Relaxed structures from a DFT study of these cases:
- a regular Sn-Al bond with added 2 F near the interface of amorphous Al2O3 on SnO(001)
- a regular Sn-Al bond near the interface of amorphous Al2O3 on SnO(001)

They can include metastable forms and reference structures, such as a clean host or a free molecule. Learned potentials proposed many of the starting structures, and made any amorphous part.

A periodic cell (Al50F2O123Sn48), relaxed in r2SCAN+rVV10:
223
Lattice="10.7281 0 0 0 10.7281 0 0 0 28.4067" pbc="T T T"
Sn 7.01 2.275 1.537
Sn 7.099 7.69 1.529
Sn 4.398 4.932 1.587
Sn 9.903 5.038 1.566
Sn 9.723 10.375 1.567
Sn 1.69 2.297 1.65
Sn 4.256 10.272 1.833
Sn 1.792 7.694 1.905
O 8.445 3.677 2.581
O 5.826 6.266 2.675
O 8.523 6.365 2.692
O 5.62 0.9 2.76
O 0.263 1.011 2.784
O 8.299 1.007 2.754
O 3.071 3.606 2.839
O 5.757 3.583 2.788
O 5.713 8.936 2.791
O 0.341 9.075 2.807
O 8.393 9.052 2.759
O 2.928 0.941 2.903
O 0.404 3.686 2.851
O 3.154 6.288 2.857
O 0.48 6.381 2.902
O 3.022 8.963 3.142
Sn 7.159 4.971 3.807
Sn 9.676 2.359 3.869
Sn 9.721 7.708 3.92
Sn 7.051 10.352 3.9
Sn 4.389 2.295 3.96
Sn 1.765 4.941 4.005
Sn 4.52 7.56 4.003
Sn 1.572 10.413 4.046
Sn 7.045 2.294 6.347
Sn 9.809 5.044 6.346
Sn 1.69 2.316 6.374
Sn 4.44 4.921 6.366
Sn 1.733 7.679 6.37
Sn 7.107 7.662 6.355
Sn 4.345 10.295 6.366
Sn 9.706 10.404 6.365
O 8.437 3.688 7.424
O 2.99 0.923 7.498
O 5.671 0.9 7.48
O 0.301 1.026 7.524
O 3.072 3.603 7.532
O 0.39 3.707 7.53
O 3.114 6.282 7.474
O 5.803 6.266 7.489
O 8.487 6.368 7.521
O 5.716 8.952 7.504
O 0.348 9.064 7.472
O 8.396 9.05 7.528
O 8.348 1.01 7.553
O 5.757 3.581 7.576
O 0.434 6.387 7.55
O 3.035 8.967 7.584
Sn 9.724 2.37 8.633
Sn 7.129 4.972 8.636
Sn 4.422 7.608 8.639
Sn 9.78 7.722 8.649
Sn 7.025 10.344 8.65
Sn 4.374 2.241 8.661
Sn 1.759 4.997 8.653
Sn 1.666 10.36 8.657
Sn 6.985 7.631 11.007
Sn 1.868 7.688 11.022
Sn 9.716 10.567 11.021
Sn 1.702 2.276 11.084
Sn 7.022 2.283 11.125
Sn 4.492 4.861 11.06
Sn 9.786 4.958 11.052
Sn 4.332 10.266 11.132
O 3.155 6.245 12.092
O 8.371 9.077 12.067
O 0.363 9.155 12.092
O 2.97 0.876 12.235
O 5.659 0.864 12.235
O 3.111 3.535 12.193
O 0.394 3.738 12.238
O 8.43 3.711 12.191
O 5.824 6.201 12.187
O 8.472 6.424 12.209
O 0.474 6.505 12.197
O 5.71 8.894 12.244
O 8.338 1.005 12.287
O 0.3 1.072 12.266
O 5.761 3.543 12.378
O 3.028 8.918 12.382
Sn 9.779 7.816 12.893
Sn 1.841 4.953 13.321
Sn 7.108 4.959 13.44
Sn 4.423 7.542 13.431
Sn 7.048 10.308 13.4
Sn 4.357 2.204 13.454
Sn 9.731 2.373 13.459
Sn 1.647 10.364 13.458
F 9.903 6.41 14.486
F 9.598 8.928 14.499
O 10.624 4.19 15.835
Al 10.508 6.134 16.065
O 1.616 5.895 16.255
O 3.115 8.514 16.508
Al 1.45 4.203 16.778
O 0.177 7.821 16.771
O 2.704 3.149 17.119
O 9.029 5.694 17.067
Al 1.959 7.4 17.072
Al 9.625 4.035 17.282
O 0.615 1.35 17.408
O 8.945 10.46 17.388
O 8.681 2.64 17.679
Al 9.925 8.962 17.68
Al 3.922 9.481 17.67
O 5.848 3.736 17.769
Al 2.253 1.687 17.907
O 3.453 0.397 17.987
Al 9.749 1.198 17.969
O 8.366 8.221 18.037
O 5.711 9.106 18.05
O 0.36 4.359 18.273
Al 7.394 9.906 18.259
Al 7.009 2.677 18.464
Al 8.42 6.536 18.488
O 4.416 6.405 18.576
O 6.756 0.933 18.778
O 1.788 6.814 18.78
O 6.812 6.342 19.011
Al 5.794 4.85 19.11
Al 5.593 7.614 19.063
O 3.127 9.018 19.204
O 0.034 9.14 19.268
Al 0.557 5.637 19.523
O 9.636 0.942 19.693
O 9.518 5.917 19.713
O 2.268 1.657 19.769
Al 3.299 5.895 19.805
O 7.16 3.799 19.881
Al 3.079 10.713 19.91
Al 1.629 8.302 20.017
O 7.737 9.82 20.043
O 1.968 4.749 20.327
Al 6.483 0.499 20.545
O 4.64 4.88 20.536
Al 9.603 9.812 20.524
O 4.621 0.306 20.742
O 5.738 8.122 20.788
Al 2.15 3.027 20.894
O 0.601 7.019 20.897
O 3.053 7.087 21.146
Al 10.03 1.759 21.155
O 1.932 9.729 21.166
O 9.004 8.211 21.412
O 6.3 2.029 21.495
Al 9.47 6.429 21.477
Al 7.286 8.739 21.61
O 0.618 2.793 21.669
Al 7.298 3.62 21.654
O 10.12 0.139 21.919
O 3.61 2.904 21.896
O 8.896 2.88 21.92
Al 4.679 1.534 22.04
O 7.917 5.543 21.991
Al 4.518 7.662 22.009
Al 1.548 6.169 22.19
O 6.924 10.419 22.178
Al 4.387 4.578 22.328
O 10.636 5.324 22.454
O 5.032 6.229 22.837
Al 2.143 9.223 22.827
Al 10.154 3.645 23.016
O 2.682 5.029 23.017
O 3.907 8.969 23.04
O 6.066 4.054 23.093
Al 6.775 6.084 23.23
O 6.944 7.979 23.173
O 1.546 7.594 23.335
Al 10.559 0.334 23.63
O 4.453 0.832 23.635
Al 7.445 0.363 23.685
O 1.423 10.372 23.92
O 10.555 2.058 24.013
O 7.346 2.016 24.217
O 9.003 10.438 24.206
O 9.165 4.149 24.439
Al 4.719 9.735 24.427
O 4.056 3.43 24.743
Al 2.711 4.579 24.748
Al 5.917 3.099 24.759
O 7.186 6.374 24.932
O 6.468 10.15 24.889
Al 1.502 7.199 25.045
Al 6.973 8.19 24.976
Al 3.789 1.584 25.169
O 1.123 4.061 25.317
O 5.179 8.161 25.332
Al 8.434 2.736 25.524
O 2.942 6.193 25.531
O 10.717 6.479 25.563
Al 0.536 2.301 25.666
O 3.658 10.378 25.702
O 2.148 1.599 25.759
Al 10.139 4.782 25.794
O 1.483 8.675 25.899
Al 1.736 10.495 25.871
O 0.013 0.352 26.035
O 5.346 1.781 25.974
O 7.024 3.777 25.993
Al 9.146 10.35 25.993
O 8.5 8.617 26.086
Al 7.104 5.464 26.433
Al 4.368 6.989 26.407
Al 6.378 0.481 26.487
O 8.077 0.937 26.51
O 9.898 3.076 26.553
Al 9.617 7.32 26.741
O 8.804 5.739 26.949
O 5.606 6.006 27.104
O 3.478 8.037 27.539
Al 3.926 9.79 27.462
O 5.605 10.221 27.643
Al 1.617 8.505 27.7
O 2.163 10.221 27.73
O 10.665 7.991 27.947

A periodic cell (Al50F2O123Sn48), relaxed in r2SCAN+rVV10:
223
Lattice="10.7281 0 0 0 10.7281 0 0 0 28.4067" pbc="T T T"
Sn 7.062 1.981 1.612
Sn 4.497 4.642 1.616
Sn 9.938 4.754 1.583
Sn 7.131 7.407 1.591
Sn 9.703 10.125 1.595
Sn 1.74 2.038 1.657
Sn 1.823 7.449 1.833
Sn 4.291 10.005 1.857
O 8.523 3.391 2.634
O 5.891 5.975 2.747
O 8.577 6.078 2.724
O 5.65 0.61 2.821
O 0.294 0.756 2.778
O 3.212 6.033 2.793
O 5.717 8.648 2.823
O 0.345 8.819 2.777
O 8.403 8.766 2.816
O 2.954 0.683 2.932
O 8.318 0.729 2.876
O 5.833 3.292 2.865
O 0.467 3.436 2.875
O 3.155 3.352 2.854
O 0.543 6.129 2.872
O 3.025 8.695 3.14
Sn 9.748 2.086 3.915
Sn 7.23 4.683 3.868
Sn 9.787 7.43 3.926
Sn 4.423 2.016 4.004
Sn 1.834 4.701 3.987
Sn 4.52 7.28 4.015
Sn 1.587 10.134 4.039
Sn 7.064 10.057 3.971
Sn 7.097 1.939 6.415
Sn 1.748 1.99 6.417
Sn 4.519 4.615 6.418
Sn 9.881 4.662 6.403
Sn 7.154 7.306 6.408
Sn 1.784 7.353 6.417
Sn 4.367 9.991 6.424
Sn 9.725 10.018 6.41
O 0.338 0.653 7.518
O 8.518 3.293 7.501
O 3.189 5.986 7.524
O 5.74 8.627 7.523
O 0.366 8.697 7.535
O 3.016 0.625 7.587
O 5.697 0.577 7.555
O 8.372 0.611 7.614
O 0.467 3.335 7.614
O 3.152 3.305 7.567
O 5.833 3.26 7.631
O 5.875 5.944 7.583
O 0.507 6.021 7.589
O 8.552 5.979 7.56
O 8.424 8.652 7.614
O 3.061 8.669 7.651
Sn 4.426 1.935 8.725
Sn 9.787 1.963 8.683
Sn 7.204 4.613 8.703
Sn 1.837 4.661 8.702
Sn 4.475 7.298 8.692
Sn 9.829 7.333 8.701
Sn 1.683 10.029 8.706
Sn 7.047 9.978 8.713
Sn 9.872 4.413 11.051
Sn 6.998 7.25 11.146
Sn 1.981 7.314 11.07
Sn 9.72 10.11 11.09
Sn 1.778 1.908 11.167
Sn 7.077 1.851 11.244
Sn 4.593 4.545 11.19
Sn 4.355 9.964 11.268
O 0.538 5.939 12.048
O 0.356 8.703 12.128
O 0.308 0.636 12.232
O 8.598 5.82 12.198
O 3.241 5.957 12.222
O 3.205 3.238 12.271
O 8.539 3.167 12.273
O 8.411 8.533 12.327
O 5.728 8.579 12.338
O 5.681 0.526 12.416
O 8.355 0.489 12.404
O 2.992 0.58 12.408
O 0.49 3.273 12.351
O 5.916 5.88 12.404
O 5.858 3.205 12.454
O 3.043 8.618 12.487
Sn 9.887 7.236 12.829
Sn 1.887 4.599 13.404
Sn 9.829 1.921 13.528
Sn 7.246 4.54 13.54
Sn 7.055 9.9 13.546
Sn 1.646 9.976 13.539
Sn 4.404 1.913 13.582
Sn 4.446 7.231 13.587
F 0.595 7.168 14.319
F 9.06 7.012 14.718
O 10.529 4.563 15.67
Al 10.462 6.538 15.866
O 1.581 6.163 16.294
O 3.107 8.764 16.46
Al 1.376 4.478 16.667
O 0.147 8.182 16.711
O 2.594 3.361 16.972
O 9.044 6.031 17.04
Al 1.914 7.683 17.04
Al 9.565 4.362 17.155
O 8.891 0.008 17.342
O 0.573 1.505 17.342
O 8.648 2.936 17.585
Al 3.89 9.738 17.633
O 5.819 4.005 17.723
Al 9.898 9.26 17.68
Al 2.195 1.923 17.828
O 3.427 0.658 17.937
Al 9.702 1.484 17.91
O 8.342 8.508 18.046
O 5.677 9.367 18.025
O 0.301 4.564 18.176
Al 7.356 10.177 18.233
Al 6.987 2.945 18.411
O 4.382 6.669 18.543
Al 8.402 6.813 18.461
O 6.724 1.204 18.741
O 1.733 7.087 18.75
O 6.786 6.599 18.968
Al 5.566 7.868 19.027
Al 5.764 5.109 19.073
O 3.065 9.282 19.155
O 10.722 9.411 19.264
Al 0.513 5.859 19.428
O 9.583 1.229 19.635
O 2.216 1.911 19.702
O 9.484 6.146 19.679
O 7.118 4.046 19.846
Al 3.252 6.149 19.755
Al 3.035 0.246 19.862
Al 1.579 8.553 19.992
O 7.692 10.094 20.022
O 1.923 4.985 20.247
Al 6.444 0.759 20.511
O 4.596 5.129 20.49
Al 9.546 10.057 20.496
O 4.58 0.558 20.701
Al 2.111 3.271 20.84
O 5.699 8.366 20.757
O 0.552 7.26 20.865
Al 9.991 2.018 21.103
O 3.01 7.328 21.107
O 1.902 9.979 21.142
Al 9.444 6.667 21.437
O 8.953 8.454 21.369
O 6.26 2.275 21.472
O 0.588 3.031 21.638
Al 7.264 3.866 21.62
Al 7.239 8.983 21.585
O 3.572 3.141 21.847
O 10.069 0.394 21.867
O 8.862 3.127 21.888
Al 4.638 1.769 22.013
O 7.883 5.782 21.958
Al 4.475 7.896 21.969
Al 1.503 6.409 22.146
O 6.866 10.659 22.158
Al 4.352 4.817 22.278
O 10.602 5.561 22.431
O 4.998 6.467 22.798
Al 2.11 9.461 22.798
Al 10.123 3.879 22.986
O 2.643 5.26 22.962
O 3.872 9.196 23.015
O 6.028 4.294 23.064
O 6.917 8.214 23.15
Al 6.742 6.318 23.199
O 1.509 7.83 23.297
Al 10.518 0.564 23.572
O 4.405 1.056 23.608
Al 7.407 0.587 23.662
O 1.372 10.596 23.898
O 10.518 2.277 23.986
O 7.306 2.242 24.183
O 8.973 10.663 24.176
O 9.129 4.371 24.408
Al 4.686 9.957 24.401
Al 5.878 3.325 24.726
O 4.011 3.646 24.705
Al 2.667 4.795 24.691
O 7.16 6.6 24.905
O 6.434 10.373 24.872
Al 1.46 7.419 24.998
Al 6.948 8.414 24.952
Al 3.748 1.806 25.145
O 1.087 4.271 25.274
O 5.151 8.38 25.307
Al 8.4 2.957 25.487
O 2.901 6.408 25.47
O 10.684 6.693 25.529
Al 0.5 2.511 25.64
O 3.613 10.583 25.678
O 2.112 1.809 25.755
Al 10.105 4.996 25.762
O 5.307 2.005 25.943
O 1.429 8.888 25.87
Al 1.694 10.706 25.86
O 10.708 0.571 26.049
O 6.991 3.994 25.962
Al 9.115 10.575 25.965
O 8.484 8.837 26.075
Al 4.335 7.179 26.344
Al 7.075 5.68 26.403
Al 6.338 0.711 26.47
O 8.04 1.158 26.477
O 9.863 3.293 26.519
Al 9.598 7.527 26.724
O 8.778 5.949 26.926
O 5.557 6.195 27.055
Al 3.899 9.965 27.427
O 3.437 8.214 27.474
O 5.55 10.462 27.629
Al 1.609 8.663 27.655
O 2.144 10.383 27.741
O 10.673 8.14 27.947

A periodic cell (Al50F2O123Sn48, charge -1, net moment 1 μB), relaxed in r2SCAN+rVV10:
223
Lattice="10.7281 0 0 0 10.7281 0 0 0 28.4067" pbc="T T T"
Sn 6.993 2.042 1.638
Sn 4.422 4.714 1.648
Sn 9.86 4.804 1.619
Sn 7.076 7.455 1.622
Sn 9.645 10.18 1.628
Sn 1.666 2.11 1.684
Sn 1.763 7.516 1.861
Sn 4.237 10.078 1.878
O 8.441 3.436 2.663
O 5.59 0.676 2.844
O 0.231 0.815 2.798
O 5.824 6.037 2.773
O 3.144 6.11 2.82
O 8.51 6.124 2.761
O 5.663 8.712 2.824
O 8.351 8.812 2.835
O 0.296 8.875 2.8
O 2.894 0.751 2.929
O 8.259 0.77 2.874
O 3.074 3.424 2.87
O 5.752 3.355 2.872
O 0.389 3.494 2.898
O 0.476 6.186 2.872
O 2.977 8.775 3.136
Sn 7.15 4.737 3.911
Sn 4.35 2.085 4.033
Sn 9.675 2.137 3.951
Sn 1.756 4.767 4.023
Sn 4.459 7.356 4.046
Sn 9.726 7.484 3.964
Sn 7.005 10.112 3.998
Sn 1.533 10.203 4.067
Sn 1.727 2.019 6.404
Sn 7.078 1.956 6.4
Sn 4.496 4.641 6.411
Sn 9.858 4.679 6.397
Sn 7.135 7.316 6.401
Sn 1.764 7.376 6.408
Sn 4.35 10.015 6.409
Sn 9.707 10.034 6.396
O 5.678 0.598 7.544
O 0.318 0.677 7.501
O 8.494 3.305 7.49
O 3.165 6.017 7.514
O 5.72 8.646 7.506
O 0.348 8.722 7.526
O 8.354 0.622 7.596
O 2.997 0.655 7.567
O 3.129 3.336 7.556
O 5.81 3.28 7.608
O 0.444 3.358 7.604
O 0.481 6.045 7.576
O 5.85 5.963 7.58
O 8.526 5.991 7.556
O 3.043 8.7 7.636
O 8.405 8.666 7.593
Sn 4.403 1.961 8.719
Sn 9.763 1.978 8.678
Sn 7.18 4.625 8.704
Sn 1.81 4.687 8.704
Sn 4.454 7.326 8.689
Sn 9.804 7.357 8.701
Sn 7.025 9.997 8.705
Sn 1.665 10.059 8.698
Sn 9.912 4.387 10.995
Sn 2.003 7.272 10.997
Sn 9.775 10.077 11.016
Sn 1.825 1.896 11.085
Sn 4.623 4.518 11.113
Sn 7.033 7.21 11.08
Sn 7.133 1.812 11.156
Sn 4.401 9.935 11.169
O 0.569 5.919 12.035
O 0.367 8.686 12.108
O 0.363 0.614 12.162
O 8.579 3.126 12.218
O 3.24 3.223 12.225
O 8.63 5.775 12.168
O 3.265 5.93 12.167
O 8.41 0.447 12.343
O 5.733 0.494 12.337
O 3.047 0.562 12.325
O 0.53 3.249 12.303
O 5.751 8.55 12.267
O 8.417 8.482 12.29
O 5.897 3.17 12.365
O 5.941 5.852 12.356
O 3.067 8.596 12.396
Sn 9.906 7.207 12.795
Sn 1.923 4.572 13.353
Sn 4.455 1.878 13.495
Sn 9.871 1.881 13.457
Sn 7.273 4.495 13.471
Sn 4.473 7.212 13.505
Sn 7.088 9.868 13.471
Sn 1.694 9.961 13.454
F 0.595 7.16 14.315
F 9.062 6.973 14.694
O 10.527 4.546 15.669
Al 10.456 6.521 15.839
O 1.572 6.15 16.293
O 3.097 8.754 16.48
Al 1.371 4.465 16.654
O 0.135 8.167 16.711
O 2.591 3.359 17.001
O 9.035 6.019 17.034
Al 1.899 7.671 17.031
Al 9.561 4.353 17.147
O 8.885 0.001 17.351
O 0.569 1.494 17.361
O 8.643 2.93 17.596
Al 3.883 9.729 17.642
O 5.809 3.998 17.733
Al 9.892 9.251 17.676
Al 2.189 1.917 17.84
Al 9.696 1.478 17.917
O 3.418 0.648 17.954
O 8.335 8.501 18.046
O 5.672 9.362 18.033
O 0.293 4.555 18.174
Al 7.351 10.168 18.234
Al 6.981 2.941 18.415
Al 8.397 6.803 18.452
O 4.385 6.655 18.552
O 6.719 1.199 18.747
O 1.731 7.079 18.75
O 6.785 6.593 18.975
Al 5.563 7.862 19.031
Al 5.755 5.106 19.077
O 3.072 9.27 19.173
O 10.717 9.403 19.263
Al 0.507 5.849 19.42
O 9.577 1.218 19.644
O 2.211 1.902 19.716
O 9.48 6.144 19.677
Al 3.244 6.141 19.756
Al 3.031 0.237 19.869
O 7.111 4.041 19.852
Al 1.575 8.545 19.991
O 7.686 10.086 20.024
O 1.915 4.979 20.251
Al 6.438 0.753 20.515
O 4.587 5.12 20.495
Al 9.543 10.053 20.497
O 4.574 0.551 20.708
Al 2.104 3.266 20.845
O 5.694 8.36 20.761
O 0.548 7.255 20.866
Al 9.986 2.008 21.112
O 3.004 7.319 21.112
O 1.892 9.97 21.146
Al 9.44 6.662 21.434
O 8.949 8.448 21.371
O 6.252 2.27 21.475
O 0.581 3.028 21.641
Al 7.257 3.859 21.623
Al 7.235 8.978 21.586
O 10.065 0.385 21.876
O 3.564 3.135 21.853
O 8.855 3.121 21.89
Al 4.631 1.764 22.019
O 7.877 5.777 21.959
Al 4.469 7.892 21.973
Al 1.496 6.403 22.148
O 6.863 10.654 22.158
Al 4.344 4.812 22.283
O 10.594 5.555 22.431
O 4.992 6.462 22.799
Al 2.101 9.454 22.802
Al 10.116 3.874 22.988
O 2.636 5.254 22.967
O 3.864 9.192 23.018
O 6.019 4.289 23.066
O 6.91 8.208 23.15
Al 6.736 6.313 23.2
O 1.501 7.822 23.3
Al 10.511 0.555 23.586
O 4.396 1.051 23.612
Al 7.396 0.579 23.668
O 1.368 10.59 23.9
O 10.511 2.272 23.984
O 7.296 2.236 24.181
O 8.962 10.655 24.178
O 9.118 4.364 24.406
Al 4.672 9.948 24.414
Al 5.867 3.318 24.729
O 4.003 3.64 24.709
Al 2.659 4.791 24.697
O 7.151 6.594 24.904
O 6.422 10.366 24.872
Al 1.449 7.415 25.005
Al 6.933 8.408 24.953
Al 3.74 1.795 25.154
O 1.076 4.268 25.271
O 5.138 8.37 25.301
Al 8.389 2.948 25.489
O 2.889 6.404 25.475
O 10.669 6.688 25.52
Al 0.491 2.507 25.64
O 3.608 10.584 25.691
O 2.101 1.806 25.755
Al 10.089 4.992 25.763
O 5.301 1.999 25.946
O 1.428 8.882 25.875
Al 1.688 10.698 25.872
O 10.697 0.564 26.034
O 6.982 3.988 25.96
Al 9.104 10.565 25.969
O 8.466 8.829 26.067
Al 7.062 5.673 26.403
Al 4.32 7.181 26.354
Al 6.33 0.704 26.477
O 8.031 1.154 26.471
O 9.853 3.287 26.515
Al 9.58 7.521 26.719
O 8.766 5.94 26.914
O 5.542 6.186 27.043
O 3.428 8.216 27.485
Al 3.887 9.97 27.464
O 5.551 10.439 27.62
Al 1.592 8.662 27.673
O 2.123 10.387 27.736
O 10.65 8.146 27.927

A periodic cell (Al50F2O123Sn48, charge -2), relaxed in r2SCAN+rVV10:
223
Lattice="10.7281 0 0 0 10.7281 0 0 0 28.4067" pbc="T T T"
Sn 1.544 2.072 1.633
Sn 6.864 2.059 1.598
Sn 4.26 4.738 1.608
Sn 9.702 4.773 1.575
Sn 6.957 7.488 1.58
Sn 9.568 10.15 1.576
Sn 1.677 7.479 1.838
Sn 4.175 10.088 1.877
O 8.275 3.436 2.666
O 5.67 6.08 2.703
O 8.361 6.124 2.712
O 5.506 0.722 2.838
O 0.136 0.766 2.767
O 8.17 0.768 2.78
O 0.229 3.444 2.832
O 2.908 3.406 2.811
O 5.583 3.402 2.805
O 0.339 6.144 2.793
O 5.598 8.745 2.846
O 0.225 8.825 2.76
O 8.281 8.822 2.801
O 2.8 0.735 2.89
O 3.004 6.08 2.857
O 2.907 8.767 3.095
Sn 9.551 2.108 3.904
Sn 6.99 4.764 3.862
Sn 9.613 7.461 3.913
Sn 4.221 2.109 3.991
Sn 1.594 4.727 3.979
Sn 4.354 7.359 4.031
Sn 6.94 10.135 3.97
Sn 1.44 10.174 4.03
Sn 1.535 2.026 6.379
Sn 6.892 2.031 6.357
Sn 4.247 4.698 6.373
Sn 9.614 4.716 6.357
Sn 1.512 7.389 6.368
Sn 6.883 7.399 6.373
Sn 4.158 10.065 6.378
Sn 9.521 10.076 6.371
O 0.151 0.684 7.471
O 2.832 0.673 7.534
O 5.512 0.681 7.46
O 8.188 0.693 7.514
O 0.227 3.371 7.508
O 2.914 3.352 7.499
O 5.593 3.361 7.519
O 8.276 3.371 7.461
O 2.884 6.033 7.464
O 5.574 6.046 7.51
O 0.211 6.053 7.52
O 8.257 6.054 7.462
O 0.123 8.721 7.483
O 2.809 8.726 7.519
O 5.49 8.723 7.496
O 8.178 8.744 7.525
Sn 6.929 4.705 8.649
Sn 4.218 2.012 8.667
Sn 9.572 2.025 8.651
Sn 1.561 4.704 8.66
Sn 4.179 7.377 8.664
Sn 9.553 7.387 8.659
Sn 1.47 10.06 8.668
Sn 6.835 10.077 8.664
Sn 9.606 4.617 10.985
Sn 6.702 7.36 11.017
Sn 1.558 1.916 11.062
Sn 6.9 1.974 11.101
Sn 4.255 4.672 11.059
Sn 1.429 7.346 11.115
Sn 9.46 10.04 11.052
Sn 4.063 10.006 11.159
O 8.14 5.965 11.92
O 0.117 0.625 12.134
O 2.985 3.272 12.114
O 2.833 5.983 12.121
O 8.002 8.717 12.097
O 5.498 0.638 12.195
O 0.273 3.27 12.151
O 5.644 3.332 12.237
O 8.337 3.313 12.178
O 0.12 5.926 12.179
O 5.514 6.007 12.25
O 10.696 8.674 12.176
O 2.803 0.627 12.329
O 8.181 0.643 12.288
O 2.681 8.682 12.306
O 5.359 8.686 12.273
Sn 9.363 7.273 13.243
Sn 1.576 4.614 13.313
Sn 6.952 4.705 13.339
Sn 4.212 1.995 13.401
Sn 9.617 1.985 13.359
Sn 6.785 10.001 13.379
Sn 4.075 7.306 13.485
Sn 1.353 9.987 13.461
F 1.072 7.343 14.286
O 0.108 5.108 15.875
Al 0.608 6.962 15.898
F 9.727 7.821 16.025
O 2.26 6.269 16.416
O 3.714 8.806 16.422
Al 1.656 4.689 16.834
O 1 8.347 17.022
O 2.777 3.48 17.168
Al 9.736 4.455 17.16
O 0.856 1.457 17.336
O 8.499 5.577 17.269
Al 2.759 7.685 17.386
O 9.182 10.571 17.367
O 8.976 2.846 17.529
Al 10.164 9.004 17.599
Al 4.226 9.889 17.613
Al 9.98 1.369 17.879
Al 2.416 1.965 17.874
O 5.981 3.818 17.861
O 3.718 0.763 18.01
O 8.55 8.381 18.221
O 5.932 9.408 18.156
O 0.46 4.638 18.251
Al 7.663 10.073 18.291
Al 7.333 2.878 18.38
O 4.285 6.966 18.495
Al 8.405 6.661 18.553
O 7.026 1.153 18.761
O 1.909 6.982 18.928
O 3.115 9.311 19.018
O 6.766 6.542 19.129
Al 5.665 7.89 19.079
Al 6.054 4.904 19.192
O 0.119 9.317 19.321
Al 0.635 5.85 19.546
O 9.821 1.179 19.627
O 2.361 1.875 19.759
Al 3.378 6.145 19.793
O 9.609 6.144 19.766
Al 3.188 0.22 19.857
O 7.426 3.96 19.899
Al 1.659 8.545 19.97
O 7.888 10.063 20.107
O 2.062 4.961 20.403
O 4.75 5.117 20.438
Al 6.623 0.725 20.498
Al 9.712 9.976 20.522
O 4.745 0.514 20.705
O 5.827 8.384 20.813
Al 2.271 3.229 20.895
O 0.692 7.247 20.97
Al 10.182 1.95 21.107
O 3.197 7.27 21.196
O 2.107 9.917 21.151
O 6.427 2.234 21.484
Al 9.613 6.646 21.51
O 9.096 8.414 21.484
Al 7.387 8.962 21.63
O 0.766 2.952 21.714
Al 7.469 3.787 21.68
O 10.236 0.332 21.89
O 9.049 3.031 21.944
O 3.766 3.106 21.859
Al 4.813 1.711 22.028
O 8.06 5.71 22.03
Al 4.646 7.862 22.029
Al 1.692 6.339 22.168
O 6.981 10.628 22.203
Al 4.516 4.778 22.273
O 0.048 5.494 22.487
O 5.175 6.405 22.806
Al 2.263 9.388 22.811
Al 10.302 3.809 23.02
O 2.831 5.201 23.022
O 6.175 4.227 23.091
O 4.023 9.15 23.073
Al 6.903 6.269 23.23
O 7.035 8.171 23.188
O 1.683 7.761 23.341
Al 10.669 0.508 23.59
O 4.559 1.021 23.638
Al 7.553 0.536 23.696
O 1.519 10.527 23.917
O 10.668 2.213 24.041
O 7.455 2.19 24.217
O 9.122 10.618 24.207
O 9.285 4.308 24.438
Al 4.833 9.914 24.444
Al 2.83 4.737 24.739
Al 6.022 3.265 24.755
O 4.165 3.585 24.774
O 7.298 6.552 24.938
O 6.58 10.322 24.912
Al 1.617 7.357 25.031
Al 7.076 8.366 24.984
Al 3.9 1.751 25.185
O 1.242 4.216 25.319
O 5.288 8.329 25.357
Al 8.552 2.905 25.513
O 3.05 6.348 25.53
O 0.104 6.638 25.556
Al 0.647 2.451 25.686
O 3.764 10.54 25.719
O 2.259 1.752 25.78
Al 10.258 4.941 25.787
O 1.59 8.827 25.895
Al 1.839 10.646 25.876
O 5.463 1.942 25.984
O 7.138 3.941 25.988
Al 9.262 10.52 25.995
O 0.126 0.51 26.084
O 8.609 8.786 26.08
Al 7.213 5.625 26.429
Al 4.471 7.135 26.403
Al 6.486 0.648 26.518
O 8.187 1.103 26.514
O 10.01 3.243 26.557
Al 9.722 7.481 26.718
O 8.914 5.904 26.938
O 5.697 6.134 27.088
O 3.572 8.169 27.536
Al 4.03 9.925 27.483
Al 1.724 8.628 27.687
O 2.262 10.347 27.745
O 5.697 10.387 27.664
O 0.034 8.148 27.928
